An O vacancy with added N (charge 0; spin moment 1 μB; 5.3 Å into the amorphous Al2O3 from the interface; nearest its centre are N at 0.0 Å, Al at 1.9 Å and Al at 2.0 Å) in a stack of amorphous Al2O3 on amorphous In3GaZn2O8 was studied in PBEsol on HSE06 geometries (remark: atoms' shifts narrowly missed their lab check; one small model of the interface), where its defect-induced initial-state ΔEB(Al 2p) for one atom at a distance of 1.9 Å from the defect center equals -0.32 eV, its defect-induced ΔEB(Al 2p) (initial state, averaged over 2 atoms 2.0 Å from the defect center) equals -0.36 eV, its defect-induced initial-state ΔEB(Al 2p) for one atom at a distance of 2.4 Å from the defect center equals 0.09 eV, its defect-induced initial-state O 1s binding-energy shift for one atom 2.6 Å from the defect center (3rd highest value among 3 site types at that distance) equals -0.03 eV, its defect-induced O 1s core-level binding energy shift (initial-state approximation, single atom at 2.6 Å from the defect centre, 2nd highest in value of 3 groups there) equals 0.08 eV and its initial-state ΔBE(O 1s) due to the defect (single atom, highest ΔBE of 3 site types 2.6 Å from defect center) equals 0.42 eV.
An O vacancy (charge +2; 4.8 Å into the amorphous Al2O3 from the interface at the Ga face (0001) of GaN; nearest its centre are Al at 2.0 Å, O at 2.5 Å and O at 2.6 Å) in a stack of Al₂O₃-covered GaN(0001) was studied in PBEsol on HSE06 geometries (remark: atoms' shifts narrowly missed their lab check; one small model of the interface; the glass has partly ordered; includes a wider rearrangement of the stack), where its defect-induced initial-state ΔEB(Al 2p) for one atom at a distance of 2.0 Å from the defect center equals 1.73 eV, its defect-induced initial-state ΔEB(O 1s) for one atom at a distance of 2.5 Å from the defect center equals 0.53 eV, its defect-induced initial-state ΔEB(O 1s) for one atom at a distance of 2.6 Å from the defect center equals 1.29 eV, its initial-state O 1s BE shift due to the defect for the atom with the lower of 2 distinct values 2.8 Å from its center equals 0.66 eV, its defect-induced initial-state O 1s binding-energy shift for one atom 2.8 Å from the defect center (higher-valued of 2 site types at that distance) equals 0.94 eV and its defect-induced ΔEB(Al 2p) (initial state, averaged over 2 atoms 2.9 Å from the defect center) equals 0.26 eV.
An O vacancy with added 2 F (charge 0; 0.9 Å into the amorphous Al2O3 from the interface; nearest its centre are F at 0.8 Å, Al at 1.5 Å and F at 1.7 Å) in a stack of non-crystalline Al₂O₃ layer over a non-crystalline InGaZn₄O₇ underlayer was studied in PBEsol on HSE06 geometries (remark: atoms' shifts narrowly missed their lab check; one small model of the interface), where its defect-induced initial-state ΔEB(Al 2p) for one atom at a distance of 4.3 Å from the defect center equals -0.03 eV.
An O vacancy with added F (charge -1; 1.1 Å into the amorphous Al2O3 from the interface; nearest its centre are F at 0.0 Å, Al at 1.7 Å and Al at 1.8 Å) in a stack of amorphous Al2O3 on amorphous SiO2 was studied in PBEsol on HSE06 geometries (remark: atoms' shifts narrowly missed their lab check; one small model of the interface; atoms move off their sites), where its defect-induced initial-state ΔEB(Al 2p) for one atom at a distance of 3.2 Å from the defect center equals -0.44 eV, its defect-induced initial-state ΔEB(Al 2p) for one atom at a distance of 3.3 Å from the defect center equals -0.52 eV, its defect-induced initial-state ΔEB(O 1s) for one atom at a distance of 3.5 Å from the defect center equals -0.32 eV and its defect-induced initial-state ΔEB(Al 2p) for one atom at a distance of 3.5 Å from the defect center equals -0.69 eV.